Calculated properties

According to transition-state theory on r2SCAN+rVV10 (no better than guessing on published processes), the initial uptake of bis(cyclopentadienyl)dihydridomolybdenum after the inhibitor (dimethylamino)trimethylsilane (100 Pa; a full layer wherever it stays) on bare W(110) versus amorphous Si3N4 with 4.3 NH2 and 4.3 NH per nm² (precursor at 10 Pa) (remark: this method missed its lab check on sticking probabilities; first steps on ideal surfaces, not a film's selectivity; one patch of a glass that a learned potential made; the slab has a lower form; this approach missed its lab check on selectivity; uptake on W(110) is rough) has a log10 of the uptake rate on W(110) over that on Si3N4 (150 °C) of 10.4, a log10 of the uptake rate on W(110) over that on Si3N4 (250 °C) of 8.5 and a log10 of the uptake rate on W(110) over that on Si3N4 (350 °C) of 7.2.